Within r²SCAN+rVV10, an unsupported (001) nanosheet comprising 6 cationic layers of m-Hf0.5Zr0.5O2 (P21/c) (planes alternating Hf and Zr, 2×1 in-plane supercell, unpassivated, 2 La substituting Hf plus 1 O vacancy per 53 Å² surface cell, dopants in the top cation layer at the lower-vacuum-level face of the undoped film) (remark: not checked against measurements; includes a lasting rearrangement of the host) is found to have a dopant solution energy (source: hexagonal La2O3, sink: monoclinic HfO2) of -0.849 eV per La and a doping-induced shift in the vacuum-level offset (high-E_vac side minus low-E_vac side, as assigned before doping) of 1.66 eV.
an isolated slab with 6 metal-atom layers built from bulk ferroelectric Pca21 HfO2 in the (111) orientation (polar axis c, with 1 × (OH⁻ added on the positive face and H⁺ added on the negative face), doped with 1 La for Hf and 1 interstitial H per 45 Å² cell, dopants in the middle layers) was studied in r²SCAN on r²SCAN+rVV10 geometries (remark: not checked against measurements), where its dissolution energy of hexagonal La2O3 together with H2O (displaced host cations form monoclinic HfO2) equals 0.632 eV per La.